DFT results

amorphous GeSe, reaction Ge-Ge + CH3OH → Ge-OCH3 + H-Ge of one molecule with one Ge-Ge bond, at one 2.55 Å bond picked for a low transition state, with the attacked Ge bonded to 1 Se and 3 Ge, and the leaving Ge to 3 Se and 1 Ge at angles of 110°, 110° and 127° to the bond by r²SCAN+rVV10 (remark: barely checked against measurements; a learned potential made the glass; other bonds change too; probably about 0.2 eV too low, to judge by coupled cluster on molecules; the highest of 2 saddles; a higher saddle may lie on the way) -> relative TS energy ΔE_TS (w.r.t. the gas-phase reactant and guest-free glass) 1.21 eV, barrier height from the molecule's lowest-energy configuration adjacent to the bond 0.64 eV
organosilicate glass (SiCOH) with 25% of its bridges as Si-CH₂-Si (Si₃₂C₁₆O₄₈H₃₂ model), reaction Si-C + H2S → Si-SH + H-C of one molecule with one Si-C bond, for one representative 1.85 Å Si–C bond, attacked Si coordinated by 2 O and 2 C, leaving C by 2 H and 2 Si, at 110°, 110° and 111° to the breaking bond by rev-vdW-DF2 on r²SCAN+rVV10 geometries (remark: barely checked against measurements; the glass is a bond-switching model; probably about 0.2 eV too low, to judge by coupled cluster on molecules) -> relative TS energy ΔE_TS (w.r.t. the gas-phase reactant and guest-free glass) 2.23 eV, barrier height from the molecule's lowest-energy configuration adjacent to the bond 2.80 eV
amorphous SiBCN with 8% H (modelled as Si28B24N54C8H10), reaction Si-N + CH3OH → Si-OCH3 + H-N of one molecule with one Si-N bond, at one 1.78 Å bond picked as typical, with the attacked Si bonded to 4 N, and the leaving N to 3 Si at angles of 111° and 122° to the bond by r²SCAN+rVV10 (remark: barely checked against measurements; the glass is a bond-switching model; other bonds change too; this glass's gap and easiest reactions may be those of defects; probably about 0.2 eV too low, to judge by coupled cluster on molecules) -> relative TS energy ΔE_TS (w.r.t. the gas-phase reactant and guest-free glass) 2.19 eV, barrier height from the molecule's lowest-energy configuration adjacent to the bond 0.88 eV
amorphous SiOCN containing 11 atomic percent hydrogen (modeled as Si₄₀O₄₀N₁₈C₁₀H₁₄), reaction Si-O + HBr → Si-Br + H-O of one molecule with one Si-O bond, attack on Si bonded to 2 O and 2 C, cleaving one typical 1.64 Å bond to O that bridges 2 Si at 120° by PBE0-D3(BJ) on r²SCAN+rVV10 geometries (remark: barely checked against measurements; the glass is a bond-switching model; probably about 0.2 eV too low, to judge by coupled cluster on molecules; a higher saddle may lie on the way) -> relative TS energy ΔE_TS (w.r.t. the gas-phase reactant and guest-free glass) 1.91 eV, barrier height from the molecule's lowest-energy configuration adjacent to the bond 1.16 eV